A neutral ruthenium monovacancy (next to 6 Ru and 8 Ti) in monoclinic Al3 Ru8 Ti5 (space group No. 10) (32-atom supercell, elemental reference states) was studied in r²SCAN, where its defect formation energy equals 3.12 eV.

A neutral iridium monovacancy in rhombohedral As2 Ir1 La1 (space group No. 166) (32-atom supercell, elemental reference states) was studied in r2SCAN+SOC (remark: doubtful: it includes the strain energy of another functional's geometry), where its defect formation energy equals 3.03 eV.

A neutral As vacancy (site 2 of 4) in Ga7P3As4 (space group R3m) (42-atom cell, from the pure elements) was studied in r2SCAN+D4 (remark: doubtful: it includes the strain energy of another functional's geometry), where its defect formation energy equals 3.82 eV.

Neutral antisite lanthanum on the calcium sublattice in tetragonal Al1 Ca2 La1 N1 (space group No. 123) (30-atom supercell, elemental reference states) was studied in r2SCAN+rVV10, where its defect formation energy equals -0.74 eV.

A neutral La vacancy in LaMnRuP2 (space group I-4m2) (25-atom cell, from the pure elements) was studied in HSE06 (remark: doubtful: it includes the strain energy of another functional's geometry), where its defect formation energy equals 4.68 eV.

Within N12, neutral antisite cobalt on the selenium sublattice (next to 1 Co and 3 Cr) in cubic Co1 Cr4 In1 Se8 (space group No. 216) (28-atom supercell, elemental reference states) (remark: doubtful: it includes the strain energy of another functional's geometry) is found to have a defect formation energy of 3.89 eV.

Within r2SCAN+SOC, a neutral molybdenum monovacancy (site 1 of 2) in trigonal C6 Cr3 Mo2 W1 (space group No. 156) (48-atom supercell, elemental reference states) (remark: doubtful: it includes the strain energy of another functional's geometry) is found to have a defect formation energy of 5.60 eV.

Within PBEsol, neutral interstitial copper in monoclinic In2 N4 Sc1 Y1 (space group No. 12) (32-atom supercell, elemental reference states) is found to have a defect formation energy of 4.27 eV.

Within LDA, neutral antisite molybdenum on the tellurium sublattice (site 4 of 6) in trigonal Mo3 S2 Te6 Ti1 (space group No. 156) (36-atom supercell, elemental reference states) (remark: doubtful: it includes the strain energy of another functional's geometry) is found to have a defect formation energy of 4.33 eV.

Within BEEF-vdW, a neutral In vacancy in IrZnIn2 (space group P63/mmc) (32-atom cell, from the pure elements) (remark: doubtful: it includes the strain energy of another functional's geometry) is found to have a defect formation energy of -0.79 eV.

A neutral arsenic monovacancy (site 1 of 2) in orthorhombic As3 Sc4 Se1 (space group No. 65) (32-atom supercell, elemental reference states) was studied in HSE06 (remark: doubtful: it includes the strain energy of another functional's geometry), where its defect formation energy equals 3.94 eV.

A neutral nitrogen self-interstitial in trigonal C1 N1 Ti6 (space group No. 163) (48-atom supercell, elemental reference states) was studied in r2SCAN+rVV10 (remark: doubtful: it includes the strain energy of another functional's geometry), where its defect formation energy equals -4.30 eV.

Neutral antisite silver on the phosphorus sublattice (3-fold site) in trigonal Ag2 Ca3 P4 Zn2 (space group No. 164) (33-atom supercell, elemental reference states) was studied in LDA (remark: doubtful: it includes the strain energy of another functional's geometry), where its defect formation energy equals 3.00 eV.

Neutral antisite gallium on the tantalum sublattice (14-fold site) in orthorhombic B2 Ga1 Ta5 (space group No. 69) (32-atom supercell, elemental reference states) was studied in r2SCAN+D3(BJ), where its defect formation energy equals 1.23 eV.

A neutral tantalum monovacancy (site 4 of 5) in tetragonal Mo1 Ta14 W1 (space group No. 123) (32-atom supercell, elemental reference states) was studied in PET-OMAD-S (machine-learned potential), where its defect formation energy equals 3.17 eV.

Within r²SCAN, a neutral oxygen monovacancy (3-fold site) in rhombohedral Bi2 Ca1 O6 Sn1 (space group No. 146) (40-atom supercell, elemental reference states) is found to have a defect formation energy of 4.01 eV.

Within PBEsol, a neutral Ni-on-Fe antisite in FeCoNiAl (space group F-43m) (32-atom cell, from the pure elements) is found to have a defect formation energy of -0.14 eV.

Within PBEsol, a neutral platinum monovacancy (next to 6 Mg and 6 Pt) in tetragonal Mg1 Pt2 (space group No. 141) (Mg-rich limit, 24-atom supercell) is found to have a defect formation energy of 1.23 eV.

Within PBEsol, a neutral Mn vacancy in Ca2MnO4 (space group Cmce) (28-atom cell, from the pure elements) (remark: not the ground state; doubtful: two programs disagree under PBEsol) is found to have a defect formation energy of 8.43 eV.

Within rVV10, neutral interstitial copper in monoclinic I (space group No. 13) (32-atom supercell, elemental reference states) is found to have a defect formation energy of 0.49 eV.

A neutral Mg-on-Pt antisite (next to 4 Al and 8 Pt) in MgPt6Al (space group P4/mmm) (32-atom cell, from the pure elements) was studied in vdW-DF-cx (remark: doubtful: it includes the strain energy of another functional's geometry), where its defect formation energy equals -0.86 eV.

Within PBEsol, neutral antisite indium on the gallium sublattice (site 1 of 2) in rhombohedral Ga1 In1 Sb2 (space group No. 160) (32-atom supercell, elemental reference states) is found to have a defect formation energy of 0.07 eV.

Within PET-OMAD-S (machine-learned potential), a neutral cadmium monovacancy in orthorhombic Cd1 Pb2 S3 (space group No. 71) (30-atom supercell, elemental reference states) is found to have a defect formation energy of 1.81 eV.

A neutral gallium monovacancy in tetragonal Cu1 Ga2 V1 (space group No. 123) (32-atom supercell, elemental reference states) was studied in LDA (remark: doubtful: it includes the strain energy of another functional's geometry), where its defect formation energy equals 1.91 eV.